Calculated properties

H_i in low-density a-InGaZnO4 (ρ = 5.24 g/cm³), charge -1, with H bonded to Zn at 1.73 Å, Zn at 1.78 Å, and 2.88 Å from the nearest O
functional: r2SCAN
remark: a learned potential made the glass; this method's wavenumbers just missed their lab check
frequency of the highest harmonic H mode: 1342 cm-1
net atomic charge of H from Bader analysis: -0.45 e